At the r2SCAN meta-GGA level, hexagonal CaPt3Ge2 in P6/mmm, hexagonal shows a states at the Fermi level of 0.61 per eV per atom. At the r2SCAN meta-GGA level, Sc3Ni4Sn2 in P-3m1 shows a states at the Fermi level of 0.65 per eV per atom. At the r2SCAN+rVV10 level, orthorhombic La2Sn3Bi3 in Pmmm, orthorhombic shows a states at the Fermi level of 0.70 per eV per atom. According to r2SCAN meta-GGA, tetragonal LaPt2In2 in I4/mmm, tetragonal has a states at the Fermi level of 0.64 per eV per atom. According to r2SCAN meta-GGA, Y3Rh3Ga in Cmcm has a states at the Fermi level of 0.55 per eV per atom. According to r2SCAN meta-GGA, CaAg2GaAl in Imm2 has a states at the Fermi level of 0.51 per eV per atom. At the r2SCAN meta-GGA level, hexagonal ScAuAl in P-62c, hexagonal shows a states at the Fermi level of 0.40 per eV per atom. According to r2SCAN meta-GGA, TbHg3 in P63/mmc has a states at the Fermi level of 0.46 per eV per atom. According to r2SCAN meta-GGA, hexagonal MgRh2 in P63/mmc, hexagonal has a states at the Fermi level of 0.65 per eV per atom. According to r2SCAN meta-GGA, LaMg9Ag3 in C2/m has a states at the Fermi level of 0.47 per eV per atom. According to r2SCAN+rVV10, orthorhombic Y4GaTe3 in Cmmm, orthorhombic has a states at the Fermi level of 0.32 per eV per atom. At the r2SCAN meta-GGA level, rhombohedral CeSc3Ru3 in R3m, rhombohedral shows a states at the Fermi level of 0.46 per eV per atom.